m-HfO2, (S_O–H_i) defect complex, charge +1, at a 3-fold site of O, C1 symmetry, local vibrational mode: the 2nd highest of 2, a bend or wag of H across its bond to O; HSE06 at r2SCAN's lattice; harmonic wavenumber 930 cm-1
β-Si3N4(0001) with 6.0 OH/nm² and 6.0 NH/nm², band of the Si-O stretch of OH bonded to Si (mixed with the antisymmetric Si-N stretch of NH bonded to two Si; motion of the slab's own bonds; 15 modes per cell), 1.5 nm² cell; r2SCAN+rVV10 (remark: such values missed their lab check in r2SCAN+rVV10); ω_harm (intensity-weighted mean) 930 cm-1; harmonic band position after H → D exchange 826 cm-1
low quartz (SiO2), (V_O–H_i) defect complex, charge +1, C1 symmetry, local vibrational mode: the highest of 2 found about its light atoms, mainly a stretch of Si-H; RPBE at r2SCAN's lattice (remark: further local modes may be missing); harmonic wavenumber 2311 cm-1
hydrogen-terminated silicon (100)-(2×1) with one hydrogen atom at each end of every dimer, band of the bend of SiH bonded to three Si (4 modes per cell) at the reacting site before the step Si-H* + HfCp(NMe2)3 → Si-Hf(C5H5)(NMe2)2* + HNMe2, 1.2 nm² cell; DFT (PBEsol); ω_harm (intensity-weighted mean) 582 cm-1
alpha-Al2O3 in R-3c, C on O's site next to N on O's site, charge +3, C1 symmetry, local vibrational mode: the 2nd highest of 2, shared by the defect's C and N; r2SCAN meta-GGA (remark: its lab check passed, but had no case like this; may lie within the host's longitudinal optical band); harmonic wavenumber 916 cm-1; ν̃_harm (¹⁴N → ¹⁵N at the defect's N) 907 cm-1; ω_harm (¹²C → ¹³C at the defect's C) 904 cm-1; harmonic vibrational frequency with ¹⁸O substituted for ¹⁶O at an O site 1.47 Å from the defect C atom 911 cm-1